{"compound": "cubic Laves phase LaRh₂", "method": "HSE06", "electronic density of states near the Fermi level (within about 0.2 eV) [states/eV per atom]": 0.327}